| formula | space group | case | method | remark | (0/2-) defect level above the top of the valence band [eV] | (0/2-) defect level below the bottom of the conduction band [eV] |
|---|---|---|---|---|---|---|
| Ba2BiSbO6 | C2/m, monoclinic | v_O, 4i position, fractional coordinates 0.27, 0, 0.21 | DD-RSH-CAM | further charges may be stable | 2.90 | 0.58 |